## MgZn2O3 (R3m), gap: 3.96, wavelength: 222
r2SCAN results
abs. coeff. (222 nm): 15.61 per μm
theoretical Kane energy at the minimum direct band gap: 3.09 eV

## cubic strontium molybdate(IV) (#221), wavelength: 1064
PBEsol bands without spin results
band-structure plasma energy of the conduction electrons: 5.52 eV
screened ħω_p (band structure): 2.40 eV
real relative permittivity ε′ at 1064 nm from band theory: -18.4
imaginary part of the dielectric function at 1064 nm from the band structure: 2.1

## cubic gallium antimonide
r2SCAN+rVV10 results
cell volume per atom: 28 Å³/atom

## CaLaNiFeO6 (Pc)
spin Monte Carlo results
net magnetization normalized to its value with all spins parallel: 100 %

## GaAlN2 (P3m1)
r2SCAN, averaged at 300 K results
direction-averaged hole mass: 1.62 m_e

## perovskite LiEuH₃
r2SCAN results
largest site-resolved magnetic moment: 6.76 μB
J_s: 1.58 T
magnitude of the spin polarization at the Fermi level: 100 %
E(lowest non-FM order) − E(FM): 26 meV per magnetic atom

## β-gallium(III) oxide, density: 18, kelvin: 300, masses: electron 0.26 hole 7.56
py-sc-fermi results
base-10 logarithm of the hole carrier concentration per cubic centimeter at 300 K: 17.9

## Ga4As3P (P-43m), gap: name G₀W₀ from r²SCAN gap 1.805 direct_gap 1.805, wavelength: 589
Independent particles on r2SCAN's bands results
photon energy at α = 1 × 10⁴ cm⁻¹: 1.85 eV
independent-particle refractive index in the long-wavelength limit: 3.14
experiment: GaAs0.75P0.25 (alloy): refractive index = 3.45 (polycrystal, at 780 nm, 87 K, Se- or Te-doped, n~1e18 cm-3)

## rutile germania (#136), density: 18, kelvin: 300, masses: electron 0.27 hole 1.37
py-sc-fermi results
base-10 logarithm of the hole carrier concentration per cubic centimeter at 300 K: 11.6

## cubic ordered Mg₀.₇₅Zn₀.₂₅O (#221), density: 18, kelvin: 300, masses: electron 0.3 hole 6.54
the equilibrium of free and self-trapped holes results
Fermi level relative to the VBM at 300 K: 0.24 eV
proportion of dopant charge neutralised by intrinsic point defects: 77 %